First-principles data

Within DFT-r2SCAN, Y6CN2 in No. 12 is found to have an enthalpy of formation of -0.97 eV/atom.
Sr3Ga2O6 in No. 139 was studied in DFT-r2SCAN, where its enthalpy of formation equals -2.65 eV/atom.
In2Al4O9 in P-3c1 was studied in DFT-r2SCAN, where its enthalpy of formation equals -2.74 eV/atom.
FeSbTe in No. 14 was studied in DFT-r2SCAN, where its enthalpy of formation equals 0.02 eV/atom.
δ′-strontium metasilicate was studied in DFT-r2SCAN, where its enthalpy of formation equals -3.25 eV/atom. In experiments on SrSiO3 (C2/c), the formation enthalpy is -3.3868 eV/atom (298 K).
Within DFT-r2SCAN, Zr3C2Sb in No. 194 is found to have an enthalpy of formation of -0.95 eV/atom.
Within DFT-r2SCAN, orthorhombic Ti3Sn is found to have an enthalpy of formation of -0.34 eV/atom.
ScSe2 in No. 12 was studied in DFT-r2SCAN, where its enthalpy of formation equals -1.58 eV/atom.